Task: estimate the r2SCAN result for the Pt interstitial in cubic CuGa5O8 (F-43m).
Answer: volume that one added Pt atom takes up 23.8 Å³ and change of the cell's net moment with one Pt atom added 0.35 μB